- tetragonal TaTiSi (#129): HISS calculated bandgap energy 0.00 eV
- tetragonal Ba4H4At3I (#107): TASK calculated bandgap energy 4.27 eV
- rhombohedral Zn3Mg2SSe4 (#160): HSE06 calculated bandgap energy 2.69 eV
- ilmenite-type lithium niobate (#148), [1-100], [11-20] shear strain component = +3%: HSE06 calculated bandgap energy 5.50 eV; vs experimental value: unstrained LiNbO3 (trigonal, R3c): band gap 4.2 eV (single crystal)
- V2MoO8 (Cmm2), +2% uniaxial strain along [100]: vdW-DF-cx calculated bandgap energy 0.86 eV
- Hf2SnPbO8 (C2): B3PW91 calculated bandgap energy 3.75 eV
- tetragonal AlInTi2C (#123): vdW-DF-cx calculated bandgap energy 0.00 eV
- LuAgCuZn3 (Amm2): HSE06 calculated bandgap energy 0.00 eV
- NbNiPt (C2/c), +3% biaxial strain in the (001) plane: AM05 calculated bandgap energy 0.00 eV
- pyrochlore V2Lu2O7 (#227): r2SCAN calculated bandgap energy 0.00 eV
- orthorhombic Al2CuMo3 (#38): LDA calculated bandgap energy 0.00 eV
- monoclinic HgZn2AsI3 (#6), under biaxial strain of +2.4% in the (010) plane: GLLB-SC calculated bandgap energy 1.35 eV